First-principles data

TASK run on Pb₃SSe₂ (P2₁/m) (remark: doubtful) finished: hole mass (harmonic mean over directions) = 0.172 m_e
HSE06 run on NaAlSe2 (I-42d) finished: hole mass (harmonic mean over directions) = 0.616 m_e, highest zone-centre vibration of the computed cell = 382.0 cm⁻¹
r2SCAN+rVV10 run on Sc2CrH6 (Fm-3m) (remark: doubtful) finished: hole mass (harmonic mean over directions) = 3.248 m_e
r2SCAN run on Ge₁₁C (C2) finished: hole mass (harmonic mean over directions) = 0.412 m_e
MVS run on NaAgCd2In2S6 (Pm) finished: hole mass (harmonic mean over directions) = 0.704 m_e
GAM run on ScGaAl₈N₁₀ (C2/m) finished: hole mass (harmonic mean over directions) = 0.540 m_e, energy of mixing from GaAl4N5 and ScAl4N5 in the Immm structure = -5.237 meV/atom
r2SCAN+SOC run on Ba₂Ag₂Cu₂Se₃S (Cm) finished: hole mass (harmonic mean over directions) = 0.624 m_e
PBEsol run on wurtz-stannite Ag₂CdSiS₄ finished: hole mass (harmonic mean over directions) = 0.845 m_e, median energy of the optical transitions = 5.414 eV